niobium disilicide (P6₂22), missing niobium atom adjacent to an interstitial carbon atom, in a hole beside the vacant site by DFT-PBEsol (remark: not checked against measurements) => ΔEf relative to the most stable C site (Nb-rich limit set by E_f = 0 for a native defect) 4.40 eV, ΔEf relative to the most stable C site (Si-rich limit set by E_f = 0 for a native defect) 0.00 eV, defect formation energy relative to the lowest-energy C site, with chemical potentials halfway between their extremes 1.64 eV
Al₅Mo (R3̄c), rearranged defect that started as C on the Al site, relaxed from the 12c Al position by DFT-r2SCAN (remark: not checked against measurements; a host atom left its site as it relaxed) => ΔEf relative to the most stable C site (Al-rich limit set by E_f = 0 for a native defect) 1.43 eV, ΔEf relative to the most stable C site (Mo-rich limit set by E_f = 0 for a native defect) 0.71 eV, defect formation energy relative to the lowest-energy C site, with chemical potentials halfway between their extremes 0.98 eV
zirconium disilicide (Cmcm), missing zirconium atom adjacent to an interstitial carbon atom by RPBE (remark: not checked against measurements) => ΔEf relative to the most stable C site (Zr-rich limit set by E_f = 0 for a native defect) 3.21 eV, ΔEf relative to the most stable C site (Si-rich limit set by E_f = 0 for a native defect) 0.00 eV, defect formation energy relative to the lowest-energy C site, with chemical potentials halfway between their extremes 0.99 eV
Al₂Ti (Cmmm), missing aluminum atom adjacent to an interstitial carbon atom, Al vacancy on Wyckoff position 4j, cell setting a < b by DFT-r2SCAN (remark: not checked against measurements) => ΔEf relative to the most stable C site (Al-rich limit set by E_f = 0 for a native defect) 2.24 eV, ΔEf relative to the most stable C site (Ti-rich limit set by E_f = 0 for a native defect) 1.47 eV, defect formation energy relative to the lowest-energy C site, with chemical potentials halfway between their extremes 1.85 eV